- Bi2HgO5 in Pbca: r2SCAN energy of formation -0.88 eV per atom